According to r2SCAN, AlCrMn (space group P4/nmm, no. 129) has an elastic stiffness c33 of 318.6 GPa, an elastic stiffness c44 of 150.1 GPa, a ν (Hill average) of 0.234, a polycrystalline longitudinal sound velocity of 7.900 km s⁻¹, a polycrystalline shear wave velocity of 4.655 km s⁻¹ and a Debye characteristic temperature from elastic data of 674.1 K. According to PET-MAD-S 1.6 (machine-learned potential), Ge₂Pb₂SSeTe₂ (space group Pm, no. 6) (remark: doubtful: the cells may differ in a second way, such as a distortion that only some of them made, so their differences needn't come from the stated change) has a volume of 29.4 Å³ per atom. At the LDA level, CaTiCu2 (space group P4/mmm) shows a DOS within ~0.2 eV of E_F of 1.042 states/eV per atom, a Fermi velocity averaged over the Fermi surface of 2.469 10⁵ m/s, a maximum local spin moment of 0.000 μ_B and a near-E_F spin polarization of 10.95 %. According to PBEsol, Ge₂NiPd₂Ru (space group P4̄m2, no. 115) has a ΔE_f of -0.33 eV atom⁻¹. At the PBEsol level, Hf₂NTi (space group P6₃/mmc, no. 194) shows a DOS within ~0.2 eV of E_F of 0.911 states/eV per atom, a Hill shear modulus of 85.73 GPa, an E_Hill of 217.4 GPa, an elastic stiffness c11 of 290.9 GPa, an elastic stiffness c12 of 114.8 GPa and an elastic stiffness c13 of 72.83 GPa. At the HSE06 level, TiPdZn2 (space group F-43m) shows a DOS within ~0.2 eV of E_F of 0.358 states/eV per atom and a Fermi velocity averaged over the Fermi surface of 4.239 10⁵ m/s. At the r2SCAN level, Al₅As₅Bi₂Ga₂ (space group R3m, no. 160) (remark: doubtful; metallic, and in good metals electrons carry most of the heat; the lattice part leaves out scattering by electrons, so may be too high) shows a κ_L,c(300 K) of 5.306 W m⁻¹ K⁻¹. According to r2SCAN, InNb₆Ta (space group Pm3̄, no. 200) has a dimensionless electron–phonon coupling λ_el-ph of 0.476 and an electronic mean free path ℓ at 300 K of 2.824 nm. At the HSE06 level, CrIr5 (space group Cmmm) (remark: without LO-TO splitting) shows a highest-frequency Γ mode without LO–TO splitting of 267 cm^-1. According to PBEsol, Hf₃PtS₇Te (space group R3m, no. 160) (remark: without LO-TO splitting) has a highest-frequency Γ mode without LO–TO splitting of 342 cm^-1. At the PET-OMAD-S (machine-learned potential) level, MgMoPd6 (space group P4/mmm) shows a compression modulus of 178 GPa. According to PBEsol, AlFe₂Si (space group P4/mmm, no. 123) (-3.6% biaxial strain parallel to (100)) has a volume of 10.3 Å³ per atom. According to HSE06+D3, tellurium disulfide (TeS₂) (space group R3̄m, no. 166) (-2% biaxial strain parallel to (0001)) has an a of 3.695 angstrom, a unit-cell parameter c of 18.68 angstrom, a crystallographic density D_x of 4.323 g/cm³, an average nearest-neighbor distance ⟨d_NN⟩ of 2.637 angstrom, a shortest S nearest-neighbour distance of 2.637 angstrom and a distance from S to its farthest first-shell neighbor of 2.637 angstrom. At the PBEsol level, AcCuOTe (space group P4/nmm, no. 129) shows a volume of 20.9 Å³ per atom. According to HSE06, CuPt₄ (space group Fmmm, no. 69) has a computed VBM–CBM gap of 0.00 eV. At the MACE-MPA-0 (machine-learned potential) level, MgHf2Zn (space group P4mm) shows a frequency of the lowest Γ-point optical mode (negative values denote imaginary frequencies) of 92.95 cm^-1.